Crystal, Symmetry, System, Functional, Remark, Result
CdMg2STe2, C222, -, vdW-DF, without LO-TO splitting, highest zone-center phonon 300 cm⁻¹
Sc2SSe2, Immm, -1.5% biaxial strain parallel to (001), PBEsol, -, theoretical smallest direct gap 0.783 eV
PdPt5Ge3, Amm2, -, PBEsol, -, bulk modulus 207 GPa
Au3Cu, Pm-3m, "+3.6% shear, axes [110] and [001]", PBEsol, -, lowest optical phonon at the zone centre (negative if imaginary) 80.78 cm⁻¹